BaSr2La4O9 [R3, #146]
functional: WC
remark: doubtful: it includes the strain energy of another functional's geometry
energy of mixing ΔE_mix (reference states: Ba3La4O9 and Sr3La4O9, both in space group R3): 0.086 meV atom⁻¹